According to WC, Rb4PdPtSe4 (C2/m) (remark: doubtful: it includes the strain energy of another functional's geometry) has a formation energy of -0.89 eV per atom.

At the DFT-LDA level, AuAgIn2 (Pm) shows a formation energy of -0.14 eV per atom.

According to HSE06 hybrid DFT, Ba2As (I4/mmm) has a formation energy of -0.97 eV per atom.

According to DFT (PBEsol), Cs2LiAgThO4 (Cm) has a formation energy of -2.02 eV per atom.

At the SevenNet-0 (machine-learned potential) level, BaLaNi2Bi2 (P-3m1) shows a formation energy of -0.59 eV per atom.

At the MS0 level, Ca2Cu2SiGe (P-6m2) shows a formation energy of -0.36 eV per atom.

At the HSE06 hybrid DFT level, ordered Rb0.5Li2.5Bi (P3m1) shows a formation energy of -0.56 eV per atom.

At the SevenNet-l3i5 (machine-learned potential) level, In3Ga3AlAs7 (R3m) shows a formation energy of -0.30 eV per atom.